Computed values

compound  space group  system  functional  result
ditungsten boride  I4/mcm, tetragonal  neutral nitrogen in an interstitial position, 24-atom simulation cell  r²SCAN  density of states within about 0.4 eV of the Fermi level 0.480 states/eV per atom
3C-SiC  F-43m  (110) surface, 7.7 Å film, hydrogen-capped  PBE0@PBE  ionization energy 6.07 eV